1. gas-phase reaction Al(OiPr)3 + H2O → Al(OH)(OiPr)2 + iPrOH: PBE0-D3(BJ) (remark: not checked against measurements; the saddle lies below the separated products; the reactants first form a complex; the barrier from the reactants' complex may be much higher) enthalpy of activation at 298 K (one step, relative to separated reactants) -67.1 kJ mol⁻¹, ΔS^‡ of the elementary step at 298 K and 1 bar, vs. separated reactants -150 J/(mol K)
2. aqueous reaction of H₂SO₄ with SiF₃–N(SiH₃)₂ (a molecular model of silicon nitride) to cleave the Si–N linkage, 3 more waters included explicitly, 1 mol dm⁻³ etchant with its components already associated, proceeds associatively: LC-ωPBE-D3(BJ)/SMD//B3LYP-D4 (remark: this method missed its lab check) ΔG of adduct intermediate IM4 with respect to the separate reactants at 25 °C 17.0 kJ mol⁻¹, Gibbs free energy of the fifth transition state (Si–N bond cleavage) relative to the separated reactants at 25 °C 35.2 kJ mol⁻¹, product-complex free energy at 25 °C, referenced to the free reactants -7.4 kJ mol⁻¹
3. CoSi2 [Fm-3m], Pt on Si's site, rich limits set by the pure elements or spontaneous vacancies, ignoring other compounds: PBEsol on r2SCAN geometries (remark: not checked against measurements) heat of solution of bulk platinum at the Co-rich limit 0.27 eV, heat of solution of bulk platinum at the Si-rich limit 1.14 eV
4. interstitial Ru in amorphous HfAl₂O₅, charge state q = +2, arithmetic mean over cells: r2SCAN+rVV10 on r2SCAN geometries (remark: not checked against measurements; a learned potential made the glass; an electronic state is unsure) Em for migration 10 Å away from the lowest-energy site 3.50 eV